single Cl-for-Nb substitution 1.2 Å under the terminating Si plane of NbSi2(10-12), optimized geometry has Cl off its nominal site by RPBE on rescaled rev-vdW-DF2 geometries (remark: the same calculation in rev-vdW-DF2 missed its lab check on pure metals; a host atom moved far off its site; metastable, as the impurity lies lower away from the site) -> Cl-for-Nb substitutional energy with μ(Cl) = E(HCl, gas) − ½E(H2, gas) and μ(Nb) = E(solid Nb) per atom 2.21 eV, ΔE_seg (this site minus the equivalent site at 4.1 Å depth) -3.90 eV
Hf_Ti in TiSi2(111) (C54 phase, Si-terminated, site depth 1.0 Å), lattice constants ordered a < b < c by r²SCAN+rVV10 on rescaled rev-vdW-DF2 geometries (remark: the same calculation in rev-vdW-DF2 missed its lab check on pure metals; the clean surface is partly reconstructed) -> substitution energy of Hf for Ti relative to bulk Hf and bulk Ti 0.25 eV, ΔE_seg (this site minus the equivalent site at 4.7 Å depth) -0.11 eV
single Sb-for-Ir substitution in the uppermost atomic plane of Ir(100) by rev-vdW-DF2 (remark: this method missed its lab check on pure metals; the real surface reconstructs, unlike this one) -> E_form(Sb_Ir) with respect to SbH3(g) − 3/2 H2(g) and solid Ir -3.16 eV, ΔE_seg (this site minus the equivalent site at 3.8 Å depth) -3.03 eV
Zr in place of one Ru atom 4.2 Å below the Ru(0001) surface by r²SCAN+rVV10 on rescaled rev-vdW-DF2 geometries (remark: the same calculation in rev-vdW-DF2 missed its lab check on pure metals) -> substitution energy of Zr for Ru relative to bulk Zr and bulk Ru -0.25 eV